Computed values

Compound & Symmetry & Case & Functional & Largest long-lived d-shell local moment in the paramagnetic state [μB] & Largest instantaneous d-shell magnetic moment [μB] \\
\hline
MnGa$_5$ & I4/mcm & substitutional Ge impurity at the Ga site (Ge$_\text{Ga}$) (9-fold site), substituted fraction x = 1/20 & PBEsol+DMFT & 2.077 & 2.678 \\